Relaxed structures from a DFT study of Be on Al's site at the Al core of the 90° Shockley partial in AlAs (F-43m)

They can include metastable forms and reference structures, such as a clean host or a free molecule. Learned potentials proposed many of the starting structures, and made any amorphous part.

The defect in the dipole's cell (Al287As288Be, charge -1), relaxed in r2SCAN:
576
Lattice="19.6482 -19.728 0.0167 22.0094 19.728 -0.0284 0 0 16.0645" pbc="T T T"
Al 22.74 -16.025 0.011
As 15.68 -13.555 0.01
Al 18.01 -12.731 0.01
As 10.99 -10.261 0.023
As 17.979 -10.267 0.007
Al 20.305 -9.449 0.005
As 20.342 -6.986 0.006
As 27.23 -7.007 0.002
Al 22.662 -6.161 0.002
Al 29.541 -6.227 0.022
Al 8.613 -6.115 0.018
As 29.605 -3.755 0.019
As 36.276 -3.802 -0.008
As 8.522 -3.661 0.018
As 22.795 -3.696 0
Al 3.816 -2.861 0.009
Al 18.212 -2.862 0
Al 1.103 0.417 0.013
Al 7.943 0.409 0.035
As 35.473 2.833 0.01
As 21.192 2.877 -0.006
Al 23.518 3.714 -0.006
Al 37.8 3.711 -0.014
As 30.652 6.12 0.039
As 16.745 6.186 -0.001
As 23.634 6.173 -0.001
Al 19.032 6.991 -0.002
Al 25.961 6.99 0.005
Al 32.989 6.979 0.005
As 19.063 9.447 0.006
As 26 9.454 0.001
Al 14.452 10.2 0.022
Al 21.36 10.278 -0.004
Al 28.326 10.285 0.012
As 21.322 12.74 -0.008
As 28.301 12.749 -0.005
Al 16.716 13.473 -0.003
Al 23.629 13.568 -0.011
As 23.512 16.027 -0.024
Al 18.882 16.826 -0.023
As 3.439 -0.415 0.069
Al 30.634 3.637 0.1
As 14.428 12.653 0.073
Al 31.92 -3.026 0.23
Al 13.985 0.682 0.234
As 32.475 -0.614 0.744
Al 11.666 0.619 1.355
As 34.777 -0.62 1.751
As 12.262 -3.568 1.857
As 28.852 -0.476 1.943
Al 24.372 0.428 1.935
As 10.97 2.939 1.912
Al 13.253 3.776 1.906
Al 8.727 6.997 1.946
As 16.977 -16.842 2.013
Al 19.294 -16.014 2.017
As 19.175 -13.556 2.016
As 26.071 -13.529 1.988
Al 14.48 -12.755 2.02
Al 21.491 -12.738 2.013
As 14.477 -10.274 2.014
As 21.453 -10.277 2.011
As 28.34 -10.286 1.995
Al 23.763 -9.452 2.01
Al 30.659 -9.546 2
Al 9.829 -9.391 2.035
Al 16.815 -9.442 2.017
As 30.644 -7.104 2.013
As 16.857 -6.974 2.021
As 23.79 -6.993 2.009
As 9.844 -6.9 2.023
Al 19.196 -6.156 2.015
Al 26.101 -6.19 2.006
Al 12.195 -6.049 1.952
As 5.032 -3.667 2.026
As 19.333 -3.695 2.018
As 26.198 -3.725 2.001
Al 35.149 -3.054 2.018
Al 21.671 -2.858 2.004
Al 28.504 -2.938 2.017
Al 14.705 -2.795 1.98
As 15.266 -0.402 2.049
As 22.024 -0.408 1.986
Al 17.542 0.414 2.031
Al 39.321 0.433 1.969
As 4.237 2.871 1.996
As 17.747 2.873 1.992
As 24.694 2.879 1.992
Al 34.198 3.59 2.021
Al 6.509 3.75 1.951
Al 20.049 3.701 2.002
Al 27.058 3.683 2.003
As 34.149 6.087 2.004
As 13.291 6.22 1.994
As 20.173 6.162 2.007
As 27.141 6.152 2.009
Al 15.596 6.971 2.005
Al 22.479 6.997 2.007
As 15.609 9.422 2.03
As 22.519 9.46 2.007
As 29.516 9.452 2.022
Al 17.901 10.243 2.013
Al 24.835 10.29 2.008
As 17.866 12.701 2.016
As 24.81 12.755 2
Al 20.154 13.544 2.002
Al 27.132 13.598 2.005
As 20.036 16.005 1.987
Al 22.324 16.849 1.983
As 21.988 19.304 1.984
Al 32.933 -6.319 2.121
Al 7.361 -2.785 2.058
Al 4.651 0.424 2.053
Al 29.485 6.967 2.05
As 7.028 -0.339 2.176
As 31.765 2.784 2.155
As 32.891 -3.878 2.265
Al 31.08 0.411 2.478
As 11.799 -0.382 3.674
Al 11.209 -2.748 3.928
As 38.115 -0.424 3.919
Al 27.703 0.415 3.899
Al 35.738 0.417 3.887
As 14.316 2.871 3.946
Al 9.876 3.78 3.939
As 20.447 -16.851 4.022
Al 22.753 -16.025 4.024
As 15.679 -13.563 4.023
As 22.633 -13.569 4.02
Al 18.008 -12.737 4.022
Al 24.936 -12.749 4.011
As 10.992 -10.27 4.035
As 17.981 -10.274 4.021
As 24.888 -10.294 4.015
Al 20.306 -9.454 4.019
Al 27.194 -9.504 4.006
Al 13.318 -9.393 4.014
As 27.187 -7.06 4.014
As 20.345 -6.993 4.018
As 13.339 -6.904 3.994
Al 29.504 -6.351 4.021
Al 22.661 -6.163 4.015
Al 15.699 -6.111 4.025
Al 8.686 -5.999 4.035
As 29.493 -3.927 4.008
As 36.283 -3.777 4.048
As 22.788 -3.702 4.011
As 15.803 -3.646 4.032
As 8.716 -3.486 4.039
Al 3.795 -2.87 4.024
Al 25.105 -2.88 4.006
Al 18.186 -2.846 4.022
As 3.445 -0.419 4.016
As 25.403 -0.423 3.977
Al 1.126 0.423 3.997
Al 14.098 0.402 4.033
Al 20.918 0.423 4.027
As 28.212 2.84 4.034
As 21.202 2.877 4.007
As 35.452 2.86 4.009
As 7.569 3.013 3.995
Al 16.614 3.68 4.001
Al 23.529 3.711 4.002
Al 37.797 3.703 3.987
As 16.718 6.142 4.017
As 9.859 6.227 3.958
As 23.647 6.175 4.01
Al 12.162 7 3.997
Al 19.017 6.965 4.014
Al 25.974 7.003 4.014
Al 32.991 6.967 4.019
As 12.149 9.442 4.015
As 19.051 9.425 4.018
As 26.022 9.476 4.012
Al 14.463 10.195 4.044
Al 21.35 10.265 4.015
Al 28.353 10.325 4.021
As 21.314 12.727 4.009
As 28.361 12.811 4.008
Al 16.719 13.491 4.032
Al 23.619 13.558 4.005
As 23.497 16.017 3.993
Al 18.879 16.848 3.985
As 18.581 -0.407 4.079
As 30.648 6.113 4.082
As 14.447 12.635 4.09
Al 30.62 3.63 4.151
Al 31.703 -3.051 4.268
Al 8.053 0.615 4.271
As 31.19 -0.629 4.802
Al 10.374 0.604 5.385
As 28.878 -0.623 5.78
As 34.806 -0.483 5.927
Al 39.302 0.421 5.937
As 10.98 2.938 5.935
As 16.96 -16.851 6.025
Al 19.285 -16.025 6.03
As 19.168 -13.564 6.032
As 26.066 -13.527 6.036
Al 14.515 -12.717 6.031
Al 21.485 -12.746 6.03
As 21.446 -10.286 6.029
As 28.339 -10.282 6.018
As 14.492 -10.247 6.019
Al 23.755 -9.462 6.021
Al 30.651 -9.516 6.043
Al 9.83 -9.395 6.043
Al 16.828 -9.432 6.027
As 16.868 -6.97 6.022
As 23.776 -7.006 6.024
As 9.842 -6.905 6.039
Al 19.205 -6.156 6.025
Al 26.087 -6.22 6.024
Al 12.192 -6.051 6.023
As 26.159 -3.766 6.022
As 5.009 -3.698 6.024
As 19.341 -3.699 6.02
As 12.252 -3.567 6.024
Al 28.468 -3.046 6.005
Al 21.678 -2.863 6.021
Al 35.124 -2.95 6.038
Al 7.325 -2.803 6.031
As 22.04 -0.416 6.028
Al 24.354 0.44 6.004
As 4.22 2.875 6.024
As 17.739 2.866 6.02
As 24.675 2.889 6.02
Al 13.272 3.718 5.979
Al 20.052 3.691 6.016
Al 27.027 3.706 6.019
Al 6.498 3.751 6.03
As 13.288 6.174 6
As 20.169 6.155 6.022
As 27.131 6.17 6.029
As 34.197 6.165 6.026
Al 8.723 6.998 5.979
Al 15.591 6.96 6.03
Al 22.478 6.987 6.018
As 22.516 9.451 6.021
As 29.511 9.467 6.036
Al 17.904 10.23 6.028
Al 24.832 10.278 6.02
As 17.875 12.684 6.028
As 24.8 12.74 6.012
Al 20.156 13.55 6.015
Al 27.12 13.575 6.01
As 20.037 16.015 5.997
Al 22.327 16.857 5.999
As 22.005 19.317 5.974
As 30.641 -7.073 6.053
Al 32.942 -6.309 6.11
Al 14.667 -2.783 6.062
As 6.753 -0.407 6.105
Al 4.48 0.414 6.063
Al 17.377 0.42 6.073
Al 34.275 3.7 6.052
Al 29.473 6.989 6.066
As 15.607 9.412 6.052
As 32.908 -3.865 6.197
As 14.993 -0.34 6.185
As 31.943 2.835 6.174
Al 32.593 0.454 6.488
As 10.227 -0.4 7.686
Al 10.841 -2.776 7.94
Al 27.941 0.419 7.916
Al 35.961 0.398 7.888
As 20.437 -16.853 8.042
Al 22.741 -16.025 8.046
As 15.681 -13.555 8.042
As 22.636 -13.562 8.039
Al 18.01 -12.731 8.042
Al 24.929 -12.705 8.032
As 17.979 -10.267 8.039
As 24.899 -10.253 8.032
Al 27.214 -9.465 8.027
Al 13.326 -9.419 8.033
Al 20.305 -9.449 8.037
As 20.342 -6.986 8.037
As 27.23 -7.007 8.035
As 13.368 -6.947 8.01
Al 22.662 -6.161 8.034
Al 15.719 -6.135 8.034
As 36.276 -3.801 8.025
As 15.85 -3.68 8.032
As 22.794 -3.696 8.032
Al 3.816 -2.86 8.043
Al 18.211 -2.863 8.034
Al 25.117 -2.866 8.024
As 18.581 -0.423 8.029
As 25.561 -0.418 7.953
As 38.263 -0.435 7.975
Al 1.105 0.418 8.047
Al 20.897 0.425 8.015
As 35.474 2.833 8.042
As 7.632 2.879 8.012
As 21.189 2.878 8.032
As 28.242 2.861 8.005
As 14.394 3.021 8.03
Al 16.679 3.75 8.036
Al 23.516 3.714 8.027
Al 37.801 3.711 8.018
Al 9.893 3.761 7.958
As 9.856 6.206 7.983
As 16.75 6.195 8.041
As 23.633 6.173 8.032
Al 12.167 6.966 8.019
Al 19.043 6.996 8.035
Al 25.961 6.99 8.038
Al 32.989 6.979 8.037
As 12.155 9.412 8.023
As 19.065 9.451 8.039
As 25.999 9.454 8.034
Al 21.363 10.28 8.03
Al 28.326 10.284 8.045
As 21.323 12.742 8.025
As 28.3 12.749 8.027
Al 16.717 13.475 8.031
Al 23.63 13.569 8.022
As 23.513 16.028 8.009
Al 18.882 16.827 8.01
As 10.99 -10.261 8.055
Al 29.541 -6.228 8.057
Al 8.612 -6.117 8.051
As 29.605 -3.756 8.051
As 8.52 -3.663 8.052
As 3.441 -0.414 8.106
Al 7.936 0.405 8.075
Al 30.633 3.637 8.132
As 30.652 6.12 8.071
Al 14.456 10.204 8.063
As 14.429 12.656 8.107
Al 31.921 -3.026 8.263
Al 13.978 0.621 8.287
As 32.475 -0.615 8.776
Al 11.655 0.614 9.404
As 34.778 -0.62 9.783
As 12.261 -3.566 9.895
As 16.977 -16.842 10.045
Al 19.294 -16.014 10.05
As 19.175 -13.556 10.048
As 26.07 -13.526 10.022
Al 21.491 -12.738 10.046
As 14.477 -10.274 10.046
As 21.453 -10.277 10.043
As 28.339 -10.285 10.03
Al 23.763 -9.452 10.044
Al 16.815 -9.442 10.049
As 23.79 -6.993 10.041
Al 19.196 -6.157 10.047
Al 26.101 -6.19 10.039
Al 12.195 -6.047 9.987
As 26.198 -3.725 10.033
Al 21.671 -2.859 10.036
Al 28.504 -2.938 10.05
Al 14.704 -2.792 10.025
As 28.852 -0.476 9.975
As 22.024 -0.408 10.02
Al 24.372 0.428 9.967
Al 39.32 0.433 10.001
As 4.236 2.872 10.034
As 10.972 2.936 9.96
As 24.693 2.879 10.024
Al 20.05 3.702 10.046
Al 27.057 3.683 10.035
Al 6.506 3.754 10.004
As 34.15 6.087 10.036
As 13.291 6.22 10.045
As 20.174 6.162 10.044
As 27.141 6.152 10.042
Al 8.726 6.998 9.998
Al 22.479 6.997 10.042
As 22.52 9.461 10.04
Al 17.901 10.244 10.049
Al 24.836 10.291 10.041
As 17.866 12.701 10.049
As 24.81 12.756 10.033
Al 20.154 13.544 10.035
Al 27.132 13.599 10.038
As 20.037 16.005 10.019
Al 22.324 16.849 10.016
As 21.988 19.305 10.017
Al 14.48 -12.755 10.052
Al 30.659 -9.545 10.05
Al 9.829 -9.391 10.068
As 30.644 -7.104 10.05
As 16.857 -6.974 10.053
As 9.844 -6.9 10.056
As 5.033 -3.665 10.059
As 19.333 -3.695 10.051
Al 35.149 -3.054 10.051
Al 7.362 -2.782 10.095
As 15.264 -0.399 10.114
Al 4.655 0.426 10.09
Al 17.539 0.417 10.067
As 17.749 2.875 10.055
Al 34.198 3.59 10.053
Al 13.253 3.776 10.06
Al 15.596 6.971 10.056
Al 29.485 6.967 10.083
As 15.609 9.422 10.067
As 29.516 9.453 10.054
Al 32.933 -6.319 10.157
As 7.035 -0.334 10.222
As 31.765 2.784 10.187
As 32.891 -3.878 10.298
Al 31.08 0.411 10.51
As 11.799 -0.374 11.719
Al 27.703 0.415 11.931
Al 35.737 0.417 11.92
Al 24.936 -12.748 12.048
As 24.887 -10.294 12.048
Al 27.194 -9.504 12.042
Al 13.318 -9.393 12.047
As 27.187 -7.06 12.047
As 20.345 -6.994 12.05
As 13.339 -6.905 12.026
Al 22.661 -6.163 12.047
As 29.493 -3.926 12.041
As 22.789 -3.703 12.043
Al 25.105 -2.88 12.038
Al 11.209 -2.737 11.965
As 3.445 -0.419 12.049
As 25.404 -0.423 12.009
As 38.114 -0.425 11.951
Al 1.127 0.423 12.03
As 21.206 2.876 12.046
As 35.452 2.86 12.041
As 7.586 3.024 12.035
Al 23.531 3.71 12.036
Al 37.796 3.703 12.019
Al 9.91 3.768 12.03
As 9.869 6.221 11.994
As 23.648 6.175 12.044
Al 25.975 7.003 12.047
As 26.023 9.476 12.045
Al 21.348 10.264 12.048
As 21.313 12.727 12.042
As 28.362 12.812 12.04
Al 23.619 13.558 12.038
As 23.497 16.017 12.026
Al 18.878 16.847 12.018
As 20.445 -16.851 12.056
Al 22.751 -16.025 12.06
As 15.678 -13.563 12.055
As 22.633 -13.568 12.054
Al 18.008 -12.737 12.054
As 10.992 -10.27 12.068
As 17.981 -10.275 12.052
Al 20.306 -9.455 12.051
Al 29.503 -6.349 12.057
Al 15.7 -6.113 12.059
Al 8.686 -5.997 12.068
As 36.282 -3.778 12.081
As 15.805 -3.65 12.068
As 8.717 -3.485 12.073
Al 3.795 -2.87 12.058
Al 18.186 -2.845 12.055
As 18.579 -0.406 12.113
Al 20.916 0.423 12.06
Al 14.087 0.463 12.085
As 28.213 2.84 12.065
As 14.25 2.924 12.121
Al 16.557 3.672 12.053
As 16.714 6.137 12.06
As 30.648 6.113 12.114
Al 12.183 6.974 12.086
Al 19.008 6.962 12.05
Al 32.991 6.967 12.051
As 12.152 9.426 12.055
As 19.05 9.423 12.052
Al 14.459 10.191 12.085
Al 28.353 10.326 12.054
As 14.446 12.633 12.124
Al 16.718 13.489 12.066
Al 30.62 3.63 12.182
Al 31.703 -3.05 12.301
Al 8.079 0.628 12.316
As 31.189 -0.629 12.834
Al 10.407 0.68 13.43
As 28.877 -0.622 13.812
Al 28.467 -3.044 14.038
As 34.806 -0.483 13.96
Al 24.355 0.44 14.036
Al 39.301 0.421 13.969
As 11.131 2.975 13.965
Be 13.264 3.729 14.003
Al 20.042 3.69 14.048
As 13.286 6.023 14.03
Al 8.731 6.992 14.012
As 24.8 12.74 14.045
Al 20.152 13.546 14.048
Al 27.12 13.576 14.042
As 20.035 16.012 14.029
Al 22.326 16.855 14.031
As 22.003 19.315 14.005
As 16.958 -16.852 14.057
Al 19.282 -16.025 14.062
As 19.167 -13.565 14.065
As 26.068 -13.527 14.07
Al 14.515 -12.717 14.063
Al 21.484 -12.746 14.063
As 21.445 -10.285 14.061
As 28.342 -10.284 14.05
As 14.493 -10.248 14.051
Al 23.754 -9.462 14.054
Al 30.655 -9.52 14.076
Al 9.83 -9.395 14.075
Al 16.829 -9.434 14.059
As 30.642 -7.075 14.085
As 16.87 -6.974 14.053
As 23.775 -7.006 14.057
As 9.843 -6.905 14.071
Al 32.942 -6.31 14.142
Al 19.205 -6.156 14.057
Al 26.086 -6.22 14.057
Al 12.192 -6.049 14.055
As 26.159 -3.765 14.055
As 5.01 -3.698 14.057
As 19.342 -3.7 14.052
As 12.253 -3.566 14.056
Al 35.124 -2.95 14.07
Al 21.678 -2.864 14.053
Al 7.326 -2.8 14.063
Al 14.666 -2.776 14.093
As 6.759 -0.405 14.133
As 22.04 -0.417 14.059
Al 4.486 0.414 14.094
Al 17.367 0.427 14.105
As 4.222 2.875 14.057
As 17.733 2.87 14.053
As 24.678 2.889 14.052
Al 27.029 3.706 14.051
Al 34.275 3.7 14.084
Al 6.501 3.75 14.062
As 20.168 6.153 14.055
As 27.132 6.17 14.061
As 34.197 6.165 14.058
Al 15.534 6.928 14.062
Al 22.476 6.986 14.051
Al 29.474 6.989 14.098
As 15.6 9.39 14.084
As 22.516 9.45 14.053
As 29.511 9.468 14.068
Al 17.893 10.219 14.06
Al 24.832 10.277 14.052
As 17.872 12.676 14.061
As 32.908 -3.865 14.229
As 14.987 -0.338 14.217
As 31.943 2.835 14.206
Al 32.593 0.454 14.521
As 10.233 -0.393 15.708
Al 27.941 0.42 15.948
Al 35.961 0.398 15.92
As 14.324 3.068 15.913
Al 9.932 3.747 15.932
As 13.369 -6.948 16.041
Al 10.842 -2.767 15.967
As 25.562 -0.418 15.985
As 38.263 -0.436 16.007
Al 20.896 0.425 16.046
As 7.654 2.882 16.034
As 28.243 2.861 16.038
As 9.865 6.198 16.011
Al 12.188 6.939 15.994
As 12.158 9.394 16.047
As 20.435 -16.854 16.073
As 22.635 -13.562 16.071
Al 24.93 -12.706 16.062
As 24.899 -10.254 16.064
Al 27.214 -9.466 16.056
Al 13.326 -9.419 16.065
Al 15.72 -6.138 16.064
As 15.853 -3.685 16.058
Al 25.116 -2.866 16.056
As 18.582 -0.423 16.057
Al 16.616 3.738 16.05
